DFT results

formula  symmetry  method  mean density of states in a window of roughly ±0.2 eV centred on EF [states/eV per atom]
Al4IrPd  C2/m, monoclinic  DFT-LDA  0.240